{"formula": "the gas-phase abstraction Rh(C2H4)2(acac) + OH → Rh(CH3C(O)CHC(CH2)O)(C2H4)2 + H2O", "case": "acac: acetylacetonate", "xc": "transition-state theory with Eckart tunneling on PBE0-D3(BJ)//ωB97X-D3(BJ)", "remark": "not checked against measurements", "log₁₀ of the second-order rate constant (cm³ molecule⁻¹ s⁻¹) in the infinite-pressure limit at 100 °C": -11.1, "log₁₀ of the second-order rate constant (cm³ molecule⁻¹ s⁻¹) in the infinite-pressure limit at 200 °C": -11.4, "log₁₀ of the second-order rate constant (cm³ molecule⁻¹ s⁻¹) in the infinite-pressure limit at 300 °C": -11.5, "log₁₀ of the second-order rate constant (cm³ molecule⁻¹ s⁻¹) in the infinite-pressure limit at 400 °C": -11.6}
{"formula": "ligand-exchange pathway from SiCl(CH3)3 + AlCl3 to SiCl2(CH3)2 + Al(CH3)Cl2 in the gas phase", "xc": "transition-state theory with Eckart tunneling on r2SCAN-D4//ωB97X-D3(BJ)", "remark": "not checked against measurements", "log₁₀ of the second-order rate constant (cm³ molecule⁻¹ s⁻¹) in the infinite-pressure limit at 100 °C": -32.8, "log₁₀ of the second-order rate constant (cm³ molecule⁻¹ s⁻¹) in the infinite-pressure limit at 200 °C": -29.1, "log₁₀ of the second-order rate constant (cm³ molecule⁻¹ s⁻¹) in the infinite-pressure limit at 300 °C": -26.7, "log₁₀ of the second-order rate constant (cm³ molecule⁻¹ s⁻¹) in the infinite-pressure limit at 400 °C": -24.9}
{"formula": "ligand-exchange pathway from SiH2I2 + Zn(C2H5)2 to SiH2ICH2CH3 + Zn(C2H5)I in the gas phase", "xc": "transition-state theory with Eckart tunneling on ωB97M-V//ωB97X-D3(BJ)", "remark": "not checked against measurements", "log₁₀ of the second-order rate constant (cm³ molecule⁻¹ s⁻¹) in the infinite-pressure limit at 100 °C": -25.3, "log₁₀ of the second-order rate constant (cm³ molecule⁻¹ s⁻¹) in the infinite-pressure limit at 200 °C": -23.4, "log₁₀ of the second-order rate constant (cm³ molecule⁻¹ s⁻¹) in the infinite-pressure limit at 300 °C": -22.0, "log₁₀ of the second-order rate constant (cm³ molecule⁻¹ s⁻¹) in the infinite-pressure limit at 400 °C": -21.1}
{"formula": "gas-phase reaction CH3CH2SH + Si(OCH3)(OSiH3)3 → CH3OH + Si(OSiH3)3(SCH2CH3)", "case": "second reactant: a molecular model of a methoxy group; surface modeled: silica", "xc": "transition-state theory with Eckart tunneling on r2SCAN-D4//ωB97X-D3(BJ)", "remark": "not checked against measurements", "log₁₀ of the second-order rate constant (cm³ molecule⁻¹ s⁻¹) in the infinite-pressure limit at 100 °C": -32.9, "log₁₀ of the second-order rate constant (cm³ molecule⁻¹ s⁻¹) in the infinite-pressure limit at 200 °C": -29.6, "log₁₀ of the second-order rate constant (cm³ molecule⁻¹ s⁻¹) in the infinite-pressure limit at 300 °C": -27.3, "log₁₀ of the second-order rate constant (cm³ molecule⁻¹ s⁻¹) in the infinite-pressure limit at 400 °C": -25.7}
{"formula": "gas-phase reaction Zr(N(CH3)2)4 + HOSiH2OSiH2OH → Zr(OSiH2OSiH2OH)(N(CH3)2)3 + HN(CH3)2", "case": "path: proton relay through the neighboring OH; second reactant: a molecular model of a pair of neighbouring silanols; surface modeled: silica", "xc": "transition-state theory with Eckart tunneling on r2SCAN-D4//ωB97X-D3(BJ)", "remark": "not checked against measurements; the direct proton transfer may be lower; overstated, as the saddle lies below the reactants", "log₁₀ of the second-order rate constant (cm³ molecule⁻¹ s⁻¹) in the infinite-pressure limit at 100 °C": -9.6, "log₁₀ of the second-order rate constant (cm³ molecule⁻¹ s⁻¹) in the infinite-pressure limit at 200 °C": -10.3, "log₁₀ of the second-order rate constant (cm³ molecule⁻¹ s⁻¹) in the infinite-pressure limit at 300 °C": -11.5, "log₁₀ of the second-order rate constant (cm³ molecule⁻¹ s⁻¹) in the infinite-pressure limit at 400 °C": -12.3}
{"formula": "bimolecular gas-phase addition step HCl + MoOF4 → Mo(OH)ClF4", "xc": "transition-state theory with Eckart tunneling on ωB97M-V//ωB97X-D3(BJ)", "remark": "not checked against measurements; may be far slower at low pressure", "log₁₀ of the second-order rate constant (cm³ molecule⁻¹ s⁻¹) in the infinite-pressure limit at 100 °C": -29.3, "log₁₀ of the second-order rate constant (cm³ molecule⁻¹ s⁻¹) in the infinite-pressure limit at 200 °C": -25.9, "log₁₀ of the second-order rate constant (cm³ molecule⁻¹ s⁻¹) in the infinite-pressure limit at 300 °C": -23.7, "log₁₀ of the second-order rate constant (cm³ molecule⁻¹ s⁻¹) in the infinite-pressure limit at 400 °C": -22.0}
{"formula": "ligand-exchange pathway from ZrCl4 + SiH2Cl2 to ZrHCl3 + SiHCl3 in the gas phase", "xc": "transition-state theory with Eckart tunneling on ωB97M-V//ωB97X-D3(BJ)", "remark": "not checked against measurements; a lower saddle may exist", "log₁₀ of the second-order rate constant (cm³ molecule⁻¹ s⁻¹) in the infinite-pressure limit at 100 °C": -28.8, "log₁₀ of the second-order rate constant (cm³ molecule⁻¹ s⁻¹) in the infinite-pressure limit at 200 °C": -25.9, "log₁₀ of the second-order rate constant (cm³ molecule⁻¹ s⁻¹) in the infinite-pressure limit at 300 °C": -23.9, "log₁₀ of the second-order rate constant (cm³ molecule⁻¹ s⁻¹) in the infinite-pressure limit at 400 °C": -22.5}
{"formula": "the gas-phase ligand exchange Ir(MeCp)(cod) + Al(CH3)3 → Ir(CH3)(cod) + Al(MeCp)(CH3)2", "case": "cod: 1,5-cyclooctadiene", "xc": "transition-state theory with Eckart tunneling on r2SCAN-D4//ωB97X-D3(BJ)", "remark": "not checked against measurements; in ωB97M-V at 300 °C it's limited by the products' separation, so only an upper bound; part of the path wasn't followed, so the barrier may be higher", "log₁₀ of the second-order rate constant (cm³ molecule⁻¹ s⁻¹) in the infinite-pressure limit at 100 °C": -30.9, "log₁₀ of the second-order rate constant (cm³ molecule⁻¹ s⁻¹) in the infinite-pressure limit at 200 °C": -26.1, "log₁₀ of the second-order rate constant (cm³ molecule⁻¹ s⁻¹) in the infinite-pressure limit at 300 °C": -22.9, "log₁₀ of the second-order rate constant (cm³ molecule⁻¹ s⁻¹) in the infinite-pressure limit at 400 °C": -20.7}
{"formula": "gas-phase oxygen transfer CoCp(CO) + N2O → CoOCp(CO) + N2", "xc": "transition-state theory with Eckart tunneling on r2SCAN-D4//ωB97X-D3(BJ)", "remark": "the same calculation in ωB97M-V missed its lab check on rates; part of the path wasn't followed, so the barrier may be higher", "log₁₀ of the second-order rate constant (cm³ molecule⁻¹ s⁻¹) in the infinite-pressure limit at 100 °C": -21.9, "log₁₀ of the second-order rate constant (cm³ molecule⁻¹ s⁻¹) in the infinite-pressure limit at 200 °C": -20.2, "log₁₀ of the second-order rate constant (cm³ molecule⁻¹ s⁻¹) in the infinite-pressure limit at 300 °C": -19.0, "log₁₀ of the second-order rate constant (cm³ molecule⁻¹ s⁻¹) in the infinite-pressure limit at 400 °C": -18.2}
{"formula": "ligand-exchange pathway from Sn(CH3)4 + AlH3 to SnH(CH3)3 + AlH2(CH3) in the gas phase", "xc": "transition-state theory with Eckart tunneling on PBE0-D3(BJ)//ωB97X-D3(BJ)", "remark": "not checked against measurements", "log₁₀ of the second-order rate constant (cm³ molecule⁻¹ s⁻¹) in the infinite-pressure limit at 100 °C": -15.4, "log₁₀ of the second-order rate constant (cm³ molecule⁻¹ s⁻¹) in the infinite-pressure limit at 200 °C": -15.0, "log₁₀ of the second-order rate constant (cm³ molecule⁻¹ s⁻¹) in the infinite-pressure limit at 300 °C": -14.6, "log₁₀ of the second-order rate constant (cm³ molecule⁻¹ s⁻¹) in the infinite-pressure limit at 400 °C": -14.4}
{"formula": "the gas-phase abstraction TiCpCl3 + SiH3 → TiCpCl2 + SiH3Cl", "xc": "transition-state theory with Eckart tunneling on PW6B95-D3(BJ)//ωB97X-D3(BJ)", "remark": "not checked against measurements; overstated, as the saddle lies below the reactants", "log₁₀ of the second-order rate constant (cm³ molecule⁻¹ s⁻¹) in the infinite-pressure limit at 100 °C": -13.3, "log₁₀ of the second-order rate constant (cm³ molecule⁻¹ s⁻¹) in the infinite-pressure limit at 200 °C": -13.5, "log₁₀ of the second-order rate constant (cm³ molecule⁻¹ s⁻¹) in the infinite-pressure limit at 300 °C": -13.6, "log₁₀ of the second-order rate constant (cm³ molecule⁻¹ s⁻¹) in the infinite-pressure limit at 400 °C": -13.6}
{"formula": "ligand-exchange pathway from SiH2I2 + AlH3 to SiH3I + AlH2I in the gas phase", "xc": "transition-state theory with Eckart tunneling on ωB97M-V//ωB97X-D3(BJ)", "remark": "not checked against measurements; overstated, as the saddle lies below the reactants", "log₁₀ of the second-order rate constant (cm³ molecule⁻¹ s⁻¹) in the infinite-pressure limit at 100 °C": -14.6, "log₁₀ of the second-order rate constant (cm³ molecule⁻¹ s⁻¹) in the infinite-pressure limit at 200 °C": -14.3, "log₁₀ of the second-order rate constant (cm³ molecule⁻¹ s⁻¹) in the infinite-pressure limit at 300 °C": -14.1, "log₁₀ of the second-order rate constant (cm³ molecule⁻¹ s⁻¹) in the infinite-pressure limit at 400 °C": -14.0}